First-principles data

1. MgNi3O4 in I4/mmm, tetragonal: Boltzmann equation in the hybrid HSE06 (remark: without scattering by spins) ratio of κL along the most conductive direction to that along the least conductive at room temperature (Boltzmann transport, HSE06) 1.01, lowest principal lattice thermal conductivity κ_lat at room temperature with the HSE06 hybrid functional 43.6 W/mK, average κL at room temperature (HSE06, BTE) 43.73 W/mK